We ran DFT-HSE06 on a Ge dangling bond (backed by two Si and one Ge) near the interface of SiO2 on relaxed Si0.75Ge0.25(001) (0.9 Å into the Si0.75Ge0.25 from interface 1) (remark: one site in one model; shallow levels aren't counted) and found that its thermodynamically stable charge state for EF at the Si0.75Ge0.25 valence band maximum is 0.00 e and its thermodynamically stable charge state at EF = E_CBM in Si0.75Ge0.25 is -1 e.
We ran DFT-r2SCAN on a Si vacancy near the interface of pseudomorphic Si0.75Ge0.25 on Si(001) (0.7 Å into the Si from interface 1, at a site bonded to 4 Si) (remark: one site in one model; shallow levels aren't counted; a nearby site is lower; a lower state of another sort isn't counted) and found that its thermodynamically stable charge state for EF at the Si0.75Ge0.25 valence band maximum is 0.00 e and its thermodynamically stable charge state at EF = E_CBM in Si0.75Ge0.25 is -2 e.
When an unsaturated Si bond (backing atoms Ge, Ge, Si) in the vicinity of the boundary between HfO2/SiO2 and Si0.75Ge0.25(001) constrained to the Si in-plane lattice parameter (0.6 Å into the Si0.75Ge0.25 from interface 4, the lower (001) face of Si0.75Ge0.25 against SiO2) is calculated with HISS (remark: one site in one model; shallow levels aren't counted), the thermodynamically stable charge state for EF at the Si0.75Ge0.25 valence band maximum is 0.00 e and the thermodynamically stable charge state at EF = E_CBM in Si0.75Ge0.25 is -1 e.